According to PBE0-D3(BJ), gaseous Ga(NHtBu)3 has a Ga-N internuclear separation (center-ligand) of 1.822 Å, an IAO atomic charge at the Ga center of 0.92 e and a net Bader charge on the Ga center of 1.66 e.

According to LDA, Sc-doped wurtzite GaN with Sc on 41.7% of cation sites ((0001) epitaxial film, 0% biaxial strain, alloy modeled by one Ga28Sc20N48 SQS, polarization reversal of 48 formula units along the lowest path found without constraints) (remark: not checked against measurements) has an energy barrier for polarization reversal of 74.0 meV per formula unit.

At the r²SCAN on HSE06 geometries level, the copper interstitial in m-HfO2 (charge +2, spin 1/2, about Ci symmetry, nucleus: O with 1 Cu at 1.90 Å and 3 Hf at 2.14 to 2.20 Å, 1.9 Å from the atom with the most spin, mean of 2 alike) shows a ¹⁷O quadrupolar coupling constant CQ of -3.54 MHz and a local spin population from Voronoi analysis of 0.104 electrons.

According to DD-r²SCAN, zirconium on the silicon site in β-Si3N4 (P63/m, No. 176) (global-minimum configuration found for each charge state) (remark: not checked against measurements) has a V_rel (q = 0) of 12.6 Å³, a slope of the defect formation energy versus biaxial strain in the (001) plane (tensile positive) for charge state 0 of -271 meV/%, a rate of change of the formation energy with uniaxial-stress tensile strain along [100], q = 0, lowest value over orientations of -133 meV/% and a maximum ∂E_form/∂ε over orientations, uniaxial tension along [100] with lateral relaxation, charge state 0 of -49 meV/%.

According to rev-vdW-DF2 on r²SCAN+rVV10 geometries, one Cu atom on unsupported 1H-MoS2 monolayer at 6% biaxial tensile strain with a closest pair of S vacancies split between the two faces (remark: the same calculation in r2SCAN+rVV10 missed its lab check) has an E_sheet + E_free atom − E_sheet+atom at the most stable site of 3.32 eV, a transition-state energy for penetration relative to the free atom of -3.09 eV, an energy at the most stable site relative to an adatom on the pristine sheet of -1.35 eV and an energy of the penetration transition state referenced to the adatom on the pristine sheet of -1.12 eV.

At the ωB97M-V//PBE0-D3(BJ) level, the gas-phase reaction MoI4 + H2 → MoHI3 + HI (remark: not checked against measurements; oxidative addition wasn't searched) shows an enthalpy of activation at 298 K (one step, relative to separated reactants) of 116.9 kJ/mol, an activation Gibbs energy ΔG‡ at 298 K and 1 bar for a single step, with separated reactants as the zero of energy of 146 kJ/mol, an activation Gibbs energy ΔG‡ at 500 K and 1 bar for a single step, with separated reactants as the zero of energy of 167 kJ/mol and an activation Gibbs energy ΔG‡ at 700 K and 1 bar for a single step, with separated reactants as the zero of energy of 187 kJ/mol.

According to LAK on r²SCAN geometries, an O atom (neighbours Ga at 1.94 Å (which has 5 O), Zn at 1.98 Å (4 O), In at 2.29 Å (5 O), In at 2.33 Å (5 O); 2.51 Å from the defect) at an O vacancy holding one H (charge +1; as H on metal; the missing O was bonded to 1 In, 1 Ga and 1 Zn; nearest metals Ga at 1.7 Å, Zn at 2.1 Å, In at 2.1 Å, In at 3.6 Å and In at 3.8 Å) in amorphous In-Ga-Zn-O (In:Ga:Zn = 2:1:1) (remark: such values missed their lab check; a learned potential made the glass) has a ¹⁷O quadrupolar coupling constant C_Q of -3.17 MHz and an EFG tensor asymmetry of 0.64.

At the optB88-vdW//rev-vdW-DF2 level, NH3* on PhEt-covered Mo(110) (1.7 PhEt nm⁻²) (1.75 nm² cell, PhEt: ethylbenzene) (remark: the same calculation in rev-vdW-DF2 missed its lab check on clean surfaces; the search may have missed a lower arrangement of the layer) shows an adsorption energy (negative values indicate binding) of -0.87 eV.

According to RPBE, Co_4 on F-terminated TiN(111), F filling every site of the next N layer (best structure from the search, no reaction with the substrate) (remark: the same calculation in r2SCAN+rVV10 missed its lab check; rests on an intact structure that is metastable against reacting with the surface; an idealized termination) has a −E_form per atom of the adsorbed cluster, relative to isolated adatoms (positive = stable) of 1.09 eV, a reaction energy for cluster(N) → cluster(N−1) + isolated adatom, all adsorbed of 1.91 eV, a per-atom energy with the bulk metal as zero of 2.51 eV, an average binding energy per atom of the supported cluster, free-atom reference (positive = bound) of 1.84 eV and a fragmentation energy into adsorbed clusters of 2 and 2 atoms of 2.30 eV.

At the binary-encounter-Bethe (BEB) theory on Hartree-Fock orbitals with an ωB97M-V threshold level, gaseous NbF4(NCO) (name: tetrafluoro(isocyanato)niobium) (remark: not checked against measurements; Hartree-Fock's electronic state may differ from DFT's) shows a total ionization cross section at an incident electron energy of 200 eV of 9.59 Å², a total ionization cross section at an incident electron energy of 500 eV of 6.37 Å² and a total ionization cross section at an incident electron energy of 1000 eV of 4.06 Å².

According to scalar-relativistic CCSD(T), an isolated neutral Sr–Cs atom pair (vs. Ecm, classical scattering on the repulsive part of V(r), lowest state found) (remark: not checked against measurements; less sure, as one determinant describes the pair poorly) has a momentum-transfer cross section at 3000 eV of 1.01 Å².

At the LDA level, polar Pca2₁ HfO2 with cation-site fractions of 12.5% Y and 12.5% Ta (0 GPa, Hf24Y4Ta4O64 quasirandom supercell, single configuration) (remark: not checked against measurements) shows a cell length a of 5.195 Å, a lattice parameter b of 4.999 Å and a unit-cell dimension along the c axis of 5.021 Å.